Simulation summary

DFT-r2SCAN predicts that an O atom (bonded to 1 In, 1 Ga and 1 Zn; 2.72 Å from the defect) at an O vacancy (charge +2; the missing O was bonded to 1 In and 2 Ga; nearest metals In at 2.5 Å, Ga at 2.6 Å, Ga at 2.8 Å, Zn at 3.3 Å and Zn at 3.3 Å) in amorphous InGaZnO4 of low density (4.75 g/cm³) (remark: not checked against measurements; a learned potential made the glass; without the cell's charged background, about 0.2 eV higher per unit of positive charge; with the core hole its sign may differ) has an initial-state O 1s binding-energy shift (relative to its element's mean in the defect-free film) of 0.52 eV and an initial-state O 1s binding-energy shift (relative to the same atom without the defect) of 0.32 eV.